{"compound": "Si3As2", "space_group": "No. 12", "method": "HSE06", "calculated bandgap energy [eV]": 0.47}
{"compound": "0.6 µm of GaAs, doped to 3e16 cm⁻³", "method": "PBEsol", "formation energy with respect to the binary compounds [meV atom⁻¹]": 0.0}
{"compound": "BaPt3", "space_group": "No. 141", "system": "H in an interstitial position (H_i)", "method": "r2SCAN", "binding energy of a single interstitial H atom [eV]": 0.14, "effective volume of one added hydrogen atom [Å³]": 4.1, "change in total magnetic moment of the cell on adding one H atom [Bohr magnetons]": 0.00}
{"compound": "BiBr3", "space_group": "C2/m", "method": "HSE06+D3", "calculated Eg (direct) [eV]": 3.43, "mass per unit volume [g/cm^3]": 5.45, "energy above the convex hull of competing phases [meV atom⁻¹]": -305, "experiment": "BiBr3 (P21/c): density 5720 kg/m³, or 5.72 g/cm³ (298 K)"}
{"compound": "H3C–Si–Si–CH3 dimers at −0.5% strain", "method": "Quantum ESPRESSO (PBE, equivalent core)", "right-atom Si 2p BE shift [eV]": 0.38}
{"compound": "vacancy-ordered double perovskite K2SnCl6", "space_group": "No. 225", "system": "(331) surface", "method": "r2SCAN+rVV10", "surface energy [J/m²]": 0.18}
{"compound": "CaHgO2", "space_group": "R-3m", "method": "HSE06", "calculated bandgap energy [eV]": 3.81}
{"compound": "NaMg2Hf2C", "space_group": "No. 164", "method": "r2SCAN", "mass per unit volume [g/cm^3]": 5.79, "energy above the convex hull of competing phases [meV atom⁻¹]": 54, "E_coh [eV/atom]": 4.47, "density of states at the Fermi level [per eV per atom]": 0.53}
{"compound": "ZnGaON", "space_group": "Pmc21", "system": "(010) surface", "method": "band alignment in G0W0 (on r2SCAN's bands)", "G0W0 ionization potential of the most stable surface [eV]": 5.95, "EA (G0W0) [eV]": 3.83}
{"compound": "TiMo2Si6", "space_group": "No. 21", "system": "(001) surface", "method": "r2SCAN", "remark": "on the MoSi2 side of (001), nearest to Mo and Si", "r2SCAN final-state (FS) energy of H2 split into neighbouring adsorbates [eV]": -0.43}
{"compound": "TbNi4Zn", "space_group": "No. 216", "method": "r2SCAN", "remark": "4f moments left out", "maximum local moment m_max [Bohr magnetons]": 0.21, "saturation magnetic polarisation Js [T]": 0.10, "absolute spin polarisation at the Fermi level [%]": 22, "min(E_non-FM) − EFM [meV per magnetic atom]": 6}
{"compound": "scheelite ZrGeO4", "method": "r2SCAN+rVV10", "mass per unit volume [g/cm^3]": 6.06, "energy above the convex hull of competing phases [meV atom⁻¹]": -15, "E_coh [eV/atom]": 6.45}
{"compound": "La2SF4", "space_group": "R-3m", "method": "r2SCAN, with faces that a learned potential relaxed and DFT didn't", "nanoparticle formation energy ΔEf at a size of 5 nm, using slab models relaxed only with a machine-learned interatomic potential [eV/atom]": -3.951}
{"compound": "Ra2ZnN2", "space_group": "No. 139", "system": "(110) surface", "method": "HSE06, with the vacuum from r2SCAN+rVV10", "HSE06 ionization potential [eV]": 2.92, "E_vac − EC (HSE06) [eV]": 1.86}
{"compound": "strained Si (ε = +0.38%) doped to N_Ga = 2 × 10¹³ cm⁻³", "method": "VASP (PBEsol)", "binding energy Eb [meV]": 42.0, "root-mean-square radius [nm]": 2.58}
{"compound": "Be-doped BAs (10^19 cm⁻³) grown at 800 °C with an anion share of 0.5", "method": "VASP (PBEsol)", "log₁₀ of the free-hole density nh in cm⁻³": 19.00, "base-10 logarithm of the equilibrium solubility in cm⁻³": 19.67, "dopant supersaturation [eV]": -0.284}
{"compound": "Ba2YTaO6", "space_group": "Fm-3m", "method": "r2SCAN", "energy gain upon hole self-trapping [eV]": 0.47, "position of the hole polaron level relative to the valence band edge [eV]": 1.83}
{"compound": "Ca2SmRh2", "space_group": "No. 12", "method": "PBEsol", "V/N [Å³/atom]": 24.1}
{"compound": "Pt2PdSi", "space_group": "No. 140", "method": "r2SCAN", "net magnetic moment μ [Bohr magnetons per atom]": 0.00}
{"compound": "RaNiSi", "space_group": "No. 62", "method": "r2SCAN", "E_form [eV/atom]": -0.42}
{"compound": "BaThPt2", "space_group": "No. 59", "method": "r2SCAN", "V/N [Å³/atom]": 27.4}
{"compound": "PdTlPbBi", "space_group": "No. 36", "system": "nonmagnetic calculation", "method": "r2SCAN+rVV10", "mass per unit volume [g/cm^3]": 11.65, "E_coh [eV/atom]": 3.24, "density of states at the Fermi level [per eV per atom]": 0.475}
{"compound": "ThPBr", "space_group": "No. 166", "method": "HSE06", "calculated Eg (direct) [eV]": 1.84}
{"compound": "NpAsTe", "space_group": "No. 11", "method": "r2SCAN", "E_form [eV/atom]": -1.17}